First-principles data

Within HSE, SrPbBr3Cl (Pmm2) (remark: doubtful: it includes the strain energy of another functional's geometry) is found to have a ΔE_mix vs. P4/mmm SrPbCl4 and P4/mmm SrPbBr4 of 5.265 meV atom⁻¹.